Simulation summary

formula, space group, theory, root-mean-square displacement of oxygen atoms along a at 298 K [Å], rms displacement of O along the b axis at 298 K [Å], "u_rms,∥c(O, 298 K) [Å]"
Ca₂Mo₃O₈, P1̄, r2SCAN+U, 0.085, 0.082, 0.085